First-principles data

1. O vacancy close to the Si(001)/HfSiO4 interface, 7.1 Å into the amorphous HfSiO4 from interface 1, the upper (001) face of Si against HfSiO4, at a site bonded to 2 Hf + 1 Si, Fermi level at the VBM of Si, against O2 molecules: HISS (remark: one site in one model; a nearby site is lower; a lower state of another sort isn't counted; not converged with the cell's size; a lower structure may be missing; not checked against measurements) defect formation energy in charge state +2 4.10 eV
2. TiN (titanium nitride) (Fm-3m, #225), yttrium diffusing by the vacancy mechanism, substitutional on the Ti site, paired with V_Ti: optB86b-vdW on r2SCAN geometries (remark: not checked against measurements; activation energies built on it missed their lab check) activation energy for migration in three dimensions 3.62 eV, highest saddle-point energy for solute jumps, relative to the most stable solute–vacancy pair 3.59 eV
3. bare Si0.5Ge0.5(100), with buckled dimers (p(2×2)), Ru atom (bonded to 8 C, and to Si and Ge of the surface) of intact adsorbed RuCp2, coverage 0.82 per nm²: r2SCAN on r2SCAN+rVV10 geometries (remark: one random arrangement of the alloy; partly dissociated, with a bond stretched by over 18%) ground-state partial charge on Ru from Bader analysis 0.28 e, atoms-in-molecules (AIM) charge on Ru with the core vacancy present and its charge counted -0.03 e, adsorbate's uptake of Bader electrons in response to core ionisation (overstates the charge transfer) 0.65
4. polar o-HfO2 co-doped on the cation sublattice with Sc (9.38%) and V (9.38%), stress-free, Hf26Sc3V3O64 SQS supercell, one configuration: r2SCAN+rVV10 effective coordination of Sc atoms 6.3, mean bond length at Sc sites 2.139 Å, effective coordination of Hf atoms 6.6, mean bond length at Hf sites 2.120 Å, effective coordination of V atoms 4.5, mean bond length at V sites 1.821 Å
5. Cl diffusion along the coincidence interface of Ir(111) with bcc Ta(110), domain matching at 6:5 surface unit cells, 19.5° twist, Ta carrying strains of 0.8% and -1.3%: DFT (PBEsol) (remark: the same calculation in r2SCAN missed its lab check; an idealized interface; metastable, as the host can rebuild around the defect) energy of the Cl_Ir–V_Ir pair relative to the most stable Cl state there 0.00 eV
6. bond-switching model of amorphous SiO2 at normal density, one HCl molecule, static geometry at the minimum-energy site of one simulation cell, centre 3.1 Å from the closest atom of the guest-free glass, closest contact H···O = 1.89 Å: r2SCAN+rVV10 (remark: the glass is a bond-switching model) maximum guest harmonic frequency in the frozen-host approximation 2710 cm-1, 2nd largest harmonic wavenumber of the guest species with the host immobilized 480 cm-1, 3rd highest harmonic normal-mode frequency of the gas species with the glass network fixed 330 cm-1, rigid-host harmonic frequency ω of guest mode 4 (in descending order of frequency) 130 cm-1, rigid-host harmonic frequency ω of guest mode 5 (in descending order of frequency) 100 cm-1, rigid-host harmonic frequency ω of guest mode 6 (in descending order of frequency) 60 cm-1
7. adsorbate-free Co(0001), surface Co atom (bonded to 9 Co, and to O of the adsorbate; 0.1 Å above the adsorbate-free surface's top heavy atom; one of 2 alike) beside the adsorbed product of the step OH* → O* + H* (earlier: OH is adsorbed alone), surface coverage 1.19 nm⁻²: r2SCAN on r2SCAN+rVV10 geometries (remark: the product may have lower forms) ground-state partial charge on Co from Bader analysis 0.25 e, atoms-in-molecules (AIM) charge on Co with the core vacancy present and its charge counted 0.10 e, ground-state spin moment localized on Co 1.88 Bohr magnetons, local spin moment of Co in the presence of the core hole 0.56 Bohr magnetons
8. amorphous In-Ga-Zn oxide (In:Ga:Zn = 2:3:1), O atom (bonded to 1 In, 1 Ga and 1 Zn; 3.67 Å from the defect) at an O vacancy (charge +2; the missing O was bonded to 1 In and 2 Ga; nearest metals In at 1.9 Å, Ga at 2.5 Å, Ga at 2.6 Å, Ga at 3.0 Å and Ga at 3.3 Å): r2SCAN meta-GGA (remark: not checked against measurements; a learned potential made the glass; without the cell's charged background, about 0.2 eV higher per unit of positive charge; with the core hole its sign may differ) O 1s binding energy shift without final-state effects, relative to the O average in the defect-free film -0.25 eV, ΔE_B(O 1s, initial state) with respect to the same site in the defect-free cell 0.09 eV